Simulation summary

| formula | symmetry | functional | magnitude of the Ga quadrupole coupling constant [MHz] | highest Ga NQR frequency [MHz] |
|---|---|---|---|---|
| Ga3In2NiY3 | P-62m, No. 189 | r2SCAN | 22.3 | 12.5 |